Simulation summary

At the PBEsol on r²SCAN+rVV10 geometries level, a free-standing slab model of the anatase (I41/amd) TiO2 (112) surface containing 6 cation layers (in-plane lattice relaxed, with areas as cut, bare) (remark: not checked against measurements; these methods wrongly put other TiO2 phases below rutile) shows an energy relative to the bulk rutile (P42/mnm) phase of 199.6 meV per cation and an energy of the crystal that it was cut from relative to the bulk rutile (P42/mnm) phase of -63.4 meV per cation.